Computed values

According to rev-vdW-DF2, gaseous Mg2(C9H21Si2)4 (C9H21Si2 has SMILES C[Si](C)(C)C=C[CH-][Si](C)(C)C) (from the crystal with space group P21, 2 formula units per primitive cell) has a dipole moment of 4.43 D, a mean Mg-C bond length of 2.342 Å and a mean bridged Mg-Mg distance of 3.048 Å.